Computed values

NV⁻ in 3C-SiC at (+0.8, +0.8, 0)% strain, 2.5% ¹³C and 2.5% ²⁹Si | VASP (HSE06) and PyCCE | nuclear memories per centre 0.560 | T2,Ramsey 2.02 µs | T2,echo 1.41 ms
NV⁻ in diamond with back Si at (0, 0, +1)% strain, 0.53% ¹³C and 10% ²⁹Si | r2SCAN hyperfine tensors | nuclear memories per centre 0.303